Simulation summary

At the r2SCAN+SOC level, CuBiTe (C2/c) shows a computed band-gap energy of 0.00 eV.
According to GGA-PBEsol, SrMgPd2Hg (#119) (at the lattice parameters of SrMgPd2Zn) has a computed band-gap energy of 0.00 eV.
At the HSE06+D3 level, ZrSnPtS6 (#156) ((0001) biaxial strain, ε = +0.5%) shows a computed band-gap energy of 1.41 eV.
At the r²SCAN level, AuIn2SnBi (#156) ((0001) biaxial strain, ε = +1.5%) shows a computed band-gap energy of 0.00 eV.
According to HSE, HfMn2As2 (I4/mmm) (+1% biaxial strain in the (110) plane) has a computed band-gap energy of 0.00 eV.
According to BEEF-vdW, C2H6N4Se2 (P21/c) (at 3 GPa) has a computed band-gap energy of 1.08 eV.
At the r²SCAN level, Sr2IrPtGa4 (#38) ((001) biaxial strain, ε = +1.5%) shows a computed band-gap energy of 0.00 eV.
At the PBEsol+U level, Ca3NiMnO6 (R-3c) (-3.6% biaxial strain in the (11-20) plane, other dimensions held) (remark: not the ground state) shows a computed band-gap energy of 2.61 eV.